According to PBEsol (partly with r2SCAN force constants) + T-matrix and Boltzmann transport, Ni incorporated on the Si sublattice in 4H-silicon carbide in P63mc, hexagonal (4H polytype, hexagonal (h) Si site, charge -1, 3 unpaired electrons, no free-carrier scattering, 1e20 defects/cm³, averaged over directions) (remark: the same calculation in r2SCAN missed its lab check on dopants that give free carriers; the defect's scattering is probably a little low; leaves out scattering by the defect's spin or reorientation; from a small supercell, whose images affect the defect strongly) has a lattice thermal conductivity at room temperature with defect scattering from force-constant changes only of 303 W/(m·K).